amorphous InGaZnO4 of low density (4.75 g/cm³), O atom (neighbours Zn at 1.82 Å (which has 3 O), In at 2.07 Å (6 O), In at 2.12 Å (5 O)), defect-free, quenched sample 7, 1 eV broadening, energy scale calibrated to ZnO's measured peak; r2SCAN with a full core hole (remark: not checked against measurements; a learned potential made the glass); oxygen K-edge photoabsorption cross section at peak 1 of 4: 0.84 Mb; O K-edge XANES peak height (absolute cross section, 2nd of 4 peaks): 0.63 Mb; O K-edge XANES intensity at the top of peak 3 of 4 (as a cross section): 0.58 Mb; photoabsorption cross-section σ at O K-edge peak 4 of 4: 0.62 Mb